[r2SCAN, for the best-conducting or the mean polarisation] TiTaS4 (P2/m) (remark: above a zero of ε1 at 0.96 eV that is too damped to count): ħω_p of the lowest plasmon (most conductive polarisation or polarisation average) = 8.01 eV
[r2SCAN, for the best-conducting or the mean polarisation] ScCo (Pm-3m) (remark: above a zero of ε1 at 0.62 eV that is too damped to count): ħω_p of the lowest plasmon (most conductive polarisation or polarisation average) = 13.72 eV